At the r2SCAN on r2SCAN+rVV10 geometries level, a surface Ru atom (bonded to O and 9 Ru, and to 2 C of the adsorbate; 1.0 Å below the adsorbate-free surface's top heavy atom) beside intact adsorbed 3-hexyne on Ru(0001), with a quarter layer of O in hcp hollows (2×2) (coverage 0.99 per nm²) shows an initial-state Bader charge of Ru (no core hole) of 0.35 e and a q_Bader(Ru) with the core hole (hole charge included) of 0.03 e.
At the r2SCAN level, the Cu/TaN/Cu via interface, fcc Cu(111) on both sides, with 15 atomic planes of Ta-terminated rock-salt TaN(111) (bottom layer first, near-coincidence cell with 13, 9 and 13 surface unit cells, strain no more than 1.5%, twist angles between neighbouring crystals' close-packed directions θ1 = 14°, θ2 = 14°, leads mutually twinned) (remark: an idealized interface) shows a net Bader charge per unit area of the lower Cu of -5.0 e/nm², a Q_Bader/A of the TaN of 10.0 e/nm² and a Q_Bader/A of the upper Cu of -5.0 e/nm².